DFT results

compound & symmetry & system & theory & remark & result \\
\hline
DyAlO3 & Pnma & - & DFT-HSE06 & 4f levels left out & computed least direct gap 7.46 eV; computed band gap with spin-orbit coupling 7.39 eV \\
lithium niobate-type ferrous titanate & - & ion: Cu, by: interstitial, directions: 1 & a learned potential (on structures that it relaxed and DFT didn't) & - & migration barrier for interstitial Cu along the easiest path, by a learned potential 1.067 eV \\
Ga$_2$Se$_5$ & C2/m & - & rev-vdW-DF2 & - & density 5.08 g/cm³; energy above competing phases 20 meV/atom \\
ZrTeSe & P3m1 & - & DFT-HSE06 & without spin-orbit coupling & computed band gap 0.17 eV \\
CsBaI$_3$(041) surface & Cmcm & - & r²SCAN+rVV10 & perhaps lowered by a distortion & surface energy 0.26 J/m2 \\
Rb$_{16}$Hg$_7$MnF$_{32}$ & P4/mmm & - & r²SCAN0 & the magnetic order is undecided & largest atomic moment 4.27 μB; magnetisation 0.05 T \\
Mg5VO6 & C2/m & - & DFT-HSE06 & - & computed least direct gap 3.45 eV; density 3.96 g/cm³; energy above competing phases 3 meV/atom \\
pyrite-type NiAs2 & Pa-3 & - & DFT-r2SCAN & - & formation energy -0.26 eV/atom \\